First-principles data

When cobalt metagermanate (CoGeO3) (space group Fddd, no. 70) is calculated with r2SCAN+U, the crystal density is 5.72 g/cm3 and the decomposition energy (negative if stable) is 69 meV per atom.

We ran DFT (r2SCAN) on Eu2PCl (space group R-3m) and found that its crystal density is 5.65 g/cm3, its decomposition energy (negative if stable) is -46 meV per atom, its cohesive energy is 4.21 eV atom⁻¹ and its DOS(E_F) is 0.36 per eV per atom.

We ran DFT (r2SCAN) on YRhIr (space group Cmcm) (no spin) and found that its crystal density is 12.01 g/cm3, its cohesive energy is 6.37 eV atom⁻¹ and its DOS(E_F) is 0.32 per eV per atom.

We ran r2SCAN+rVV10 on ytterbium oxybromide (YbOBr) (space group P4/nmm, no. 129) and found that its crystal density is 7.65 g/cm3, its decomposition energy (negative if stable) is 5 meV per atom and its cohesive energy is 5.07 eV atom⁻¹. As measured, it has a density of 7.504 g/cm³.

When sodium cyanate (NaOCN) (space group Pmn21, no. 31) is calculated with DFT (r2SCAN), the crystal density is 2.00 g/cm3 and the cohesive energy is 5.10 eV atom⁻¹.

We ran r2SCAN+U on Mn3Li5O8 (space group F222, no. 22) and found that its crystal density is 4.06 g/cm3 and its DOS(E_F) is 0.054 per eV per atom.

We ran DFT (PBE) on bismuth nickel manganese oxide (Bi2NiMnO6) (space group I4/m, no. 87) and found that its crystal density is 8.98 g/cm3, its decomposition energy (negative if stable) is 94 meV per atom and its cohesive energy is 4.42 eV atom⁻¹.

We ran DFT (r2SCAN) on TiAg2BaS4 (space group I-42m, no. 121) and found that its crystal density is 4.56 g/cm3, its decomposition energy (negative if stable) is 10 meV per atom and its cohesive energy is 4.29 eV atom⁻¹.

We ran rev-vdW-DF2 on ZrS2I2 (space group C2/m, no. 12) and found that its crystal density is 4.37 g/cm3 and its decomposition energy (negative if stable) is 16 meV per atom.

When Mo2WOs2Cl15 (space group R32, no. 155) is calculated with r2SCAN+U+rVV10, the crystal density is 4.45 g/cm3 and the decomposition energy (negative if stable) is 55 meV per atom.

When Ta4Os2B3 (space group Cmcm) is calculated with DFT (PBE), the crystal density is 16.38 g/cm3, the decomposition energy (negative if stable) is 29 meV per atom, the cohesive energy is 8.16 eV atom⁻¹ and the DOS(E_F) is 0.48 per eV per atom.

We ran DFT (r2SCAN) on Co2MnHfB (space group P4/mbm, no. 127) and found that its crystal density is 10.49 g/cm3, its cohesive energy is 5.47 eV atom⁻¹ and its DOS(E_F) is 0.44 per eV per atom.